DFT results

Within r²SCAN+rVV10, the reaction O-H* + Ru(dmpd)2 → O-Ru(dmpd)* + Hdmpd (Ru(dmpd)2 = bis(2,4-dimethylpentadienyl)ruthenium) at a full inhibitor layer of acetic acid (bound by AcOH + OH* → C2H3O2* + H2O; 3.4 per nm²) on non-crystalline SiO2 with 4.1 surface OH groups per square nanometer (1.45 nm² periodic slab model) (remark: not checked against measurements; from a constrained structure, not a true saddle; one patch of a glass that a learned potential made; the slab has a lower form) is found to have a ΔE‡ relative to the separated reactants of 0.74 eV, a reaction barrier from the adsorbed state of 1.52 eV and a change in transition-state energy on inhibition, inhibited minus uninhibited, most favourable site on each surface of 0.64 eV.

Within r²SCAN+rVV10, the reaction [C2H3O2]* + MoO2Cl2 → Cl* + [C2H3O2]MoO2Cl* at a full inhibitor layer of acetic acid (bound by AcOH → C2H3O2* + ½ H2; 7.6 per nm²) on bare Ru(0001) (1.57 nm² cell) (remark: not checked against measurements; a lower path may exist; an unconfirmed saddle) is found to have a ΔE‡ relative to the separated reactants of 0.80 eV.

The reaction MoCl5 → MoCl4* + Cl* at a full inhibitor layer of thiophene (bound by thiophene → C4H4S*; 2.7 per nm²) on bare W(110) (1.48 nm² cell) was studied in r²SCAN+rVV10 (remark: not checked against measurements; from a constrained structure, not a true saddle), where its ΔE‡ relative to the separated reactants equals -1.21 eV and its change in transition-state energy on inhibition, inhibited minus uninhibited, most favourable site on each surface equals 5.55 eV.

The reaction Mo(CO)6 → Mo(CO)5* + CO at a full inhibitor layer of acetic acid (bound by AcOH + OH* → C2H3O2* + H2O; 5.4 per nm²) on non-crystalline Al2O3 with 7.2 surface OH groups per square nanometer (1.11 nm² periodic slab model) was studied in r²SCAN+rVV10 (remark: not checked against measurements; a surface atom is drawn up, over an unknown barrier; an unconfirmed saddle; one patch of a glass that a learned potential made; the reference layer relaxed to a lower form; the slab has a lower form), where its ΔE‡ relative to the separated reactants equals 2.05 eV and its reaction barrier from the adsorbed state equals 2.62 eV.

Within rev-vdW-DF2//r²SCAN+rVV10, the reaction N-H* + HfCl4 → N-HfCl3* + HCl at a full inhibitor layer of pivalic acid (bound by tBuCOOH + NH2* → C5H9O2* + NH3; 3.4 per nm²) on amorphous Si3N4 with 4.3×10¹⁴ cm⁻² NH2 and 4.3×10¹⁴ cm⁻² NH (1.16 nm² periodic slab model) (remark: not checked against measurements; from a constrained structure, not a true saddle; its edge-sharing tetrahedra may be unusually reactive; one patch of a glass that a learned potential made; the slab has a lower form) is found to have a ΔE‡ relative to the separated reactants of 3.50 eV, a reaction barrier from the adsorbed state of 3.83 eV and a change in transition-state energy on inhibition, inhibited minus uninhibited, most favourable site on each surface of 4.57 eV.

The reaction Ru(tmm)(CO)3 → Ru(tmm)(CO)2* + CO* (Ru(tmm)(CO)3 = tricarbonyl(trimethylenemethane)ruthenium) at a full inhibitor layer of ethanol (bound by EtOH → C2H5O* + ½ H2; 6.7 per nm²) on bare (100) face of TiN (1.78 nm² periodic slab model) was studied in rev-vdW-DF2//r²SCAN+rVV10 (remark: not checked against measurements), where its ΔE‡ relative to the separated reactants equals 2.16 eV, its change in transition-state energy on inhibition, inhibited minus uninhibited, most favourable site on each surface equals 2.46 eV and its reaction energy before product desorption, relative to the separated reactants equals 1.05 eV.

Within PBE0-D3(BJ) on r²SCAN+rVV10 geometries, the reaction Si-O + HF → Si-F + H-O of one molecule with one Si-O bond in SiOCN (amorphous, 11 at% H, model formula Si40O40N18C10H14) (for a single site chosen for its low-energy product, bond length 1.64 Å, the Si under attack bound to 3 O and 1 C and the departing O to 2 Si at 144° to that bond) (remark: barely checked against measurements; the glass is a bond-switching model; probably about 0.2 eV too low, to judge by coupled cluster on molecules) is found to have a ΔE‡ (relative to the separated gas molecule and glass) of 1.05 eV and a barrier to reaction from the molecule's energetically most favourable state beside the bond of 0.55 eV.

Within rev-vdW-DF2//r²SCAN+rVV10, the reaction O-[C4H12NSi]* + HfCl4 → O-HfCl3* + [C4H12NSi]Cl* at a full inhibitor layer of bis(dimethylamino)dimethylsilane (bound by SiMe2(NMe2)2 + H* → SiC4H12N* + C2H7N; 2.3 per nm²), less one molecule per cell, on hydroxylated m-ZrO2(-111) slab carrying 4.5 bridging OH per nm² (1.33 nm² periodic slab model) (remark: not checked against measurements) is found to have a ΔE‡ relative to the separated reactants of -0.38 eV, a reaction barrier from the adsorbed state of 2.37 eV and a reaction energy before product desorption, relative to the separated reactants of -1.45 eV.

The reaction [C5H4N]* + Ru(tmm)(CO)3 → [C5H4N]Ru(tmm)(CO)2* + CO (Ru(tmm)(CO)3 = tricarbonyl(trimethylenemethane)ruthenium) at a full inhibitor layer of pyridine (bound by pyridine → C5H4N* + ½ H2; 4.7 per nm²) on pristine Cu(111) (1.48 nm² periodic slab model) was studied in r²SCAN+rVV10 (remark: not checked against measurements; from a constrained structure, not a true saddle), where its ΔE‡ relative to the separated reactants equals 3.06 eV and its reaction barrier from the adsorbed state equals 3.56 eV.

The reaction Si-C + H2 → Si-H + H-C of one molecule with one Si-C bond in amorphous hydrogenated silicon carbide (a-SiC:H) containing 42 at.% hydrogen (Si40C44H60 model) (at one 1.97 Å bond picked for a low transition state, with the attacked Si bonded to 3 C and 1 Si, and the leaving C to 2 H and 2 Si at angles of 103°, 110° and 130° to the bond) was studied in r²SCAN on r²SCAN+rVV10 geometries (remark: barely checked against measurements; the glass is a bond-switching model; other bonds change too; probably about 0.2 eV too low, to judge by coupled cluster on molecules), where its ΔE‡ (relative to the separated gas molecule and glass) equals 1.99 eV and its barrier to reaction from the molecule's energetically most favourable state beside the bond equals 1.16 eV.

The reaction Mo(NMe2)4 → C8H23MoN4* + H* (by C-H scission; Mo(NMe2)4 = tetrakis(dimethylamido)molybdenum) at a full inhibitor layer of aniline (bound by aniline → C6H6N* + ½ H2; 2.6 per nm²), less one molecule per cell, on bare Mo(110) (1.54 nm² cell) was studied in optB88-vdW//r²SCAN+rVV10 (remark: not checked against measurements), where its ΔE‡ relative to the separated reactants equals -0.41 eV, its change in transition-state energy on inhibition, inhibited minus uninhibited, most favourable site on each surface equals 3.01 eV and its reaction energy before product desorption, relative to the separated reactants equals -1.44 eV.

Within HSE06-D3(BJ)//r²SCAN+rVV10, the reaction [C4H9O3P]H* + MoO2Cl2 → [C4H9O3P]MoO2Cl* + HCl at a full inhibitor layer of butylphosphonic acid (bound by BuPO3H2 + OH* → PC4H10O3* + H2O; 3.3 per nm²) on non-crystalline HfO2 with 6.7 surface OH groups per square nanometer (1.19 nm² periodic slab model) (remark: not checked against measurements; an unconfirmed saddle; one patch of a glass that a learned potential made) is found to have a ΔE‡ relative to the separated reactants of 0.03 eV and a reaction barrier from the adsorbed state of 0.84 eV.

The reaction Si-N + NH3 → Si-NH2 + H-N of one molecule with one Si-N bond in amorphous Si4O5N2 (mean over 3 typical bonds) was studied in r²SCAN+rVV10 (remark: barely checked against measurements; a learned potential made the glass; probably about 0.2 eV too low, to judge by coupled cluster on molecules; at some sites the attacked bond doesn't fully break; at some sites a higher saddle may lie on the way), where its ΔE‡ (relative to the separated gas molecule and glass) equals 2.21 eV.